Computed values

SevenNet-0 (machine-learned potential) gives monoclinic platinum palladium silicide Pt3PdSi4 (space group Pm, #6) ((100) in-plane biaxial strain of +2.4%) a volume per atom of 15.6 Å³ per atom.
MACE-MPA-0 (machine-learned potential) predicts that monoclinic Mg2SiMoO7 (space group Cm, #8) (remark: without LO-TO splitting) has a highest optical phonon frequency at Γ of 931 1/cm.
GGA-PBE gives orthorhombic nickel silicide NiSi (space group Pmmn, #59) an electronic density of states near the Fermi level (within about 0.2 eV) of 0.294 states/eV per atom and a Fermi velocity averaged over the Fermi surface of 5.735 10⁵ m/s.
GGA-PBEsol gives trigonal intermetallic TiTa2 (space group P-3m1, #164) (remark: without LO-TO splitting) a highest optical phonon frequency at Γ of 159 1/cm.